{"formula": "Th2MoC2", "sg": "#12", "xc": "r2SCAN", "average volume per atom [A^3/atom]": 18.7}
{"formula": "LiAl2", "sg": "#139", "xc": "PBEsol", "E_f [eV atom⁻¹]": -0.08}
{"formula": "Li2GeSe3", "sg": "Cmc21", "xc": "HSE06 with spin-orbit coupling", "HSE06 overall share of valence-band-edge spins along a single axis [%]": 99, "valley splitting at the valence band maximum (HSE06) [meV]": 0.000}
{"formula": "LiSrCo4P4", "sg": "#123", "xc": "r2SCAN", "remark": "the magnetic order is undecided", "largest atomic magnetic moment [μB]": 0.33, "μ0M [T]": 0.10, "magnitude of the spin polarisation P at the Fermi energy [%]": 29, "energy by which FM order is favored over the best competing order [meV per magnetic atom]": 0.0}